Calculated properties

With MACE-MPA-0 (machine-learned potential), we obtain for NaBa₄Ta₃O₁₂ (sodium barium tantalum oxide) [Im3̄m, no. 229] a formation energy of -3.04 eV/atom.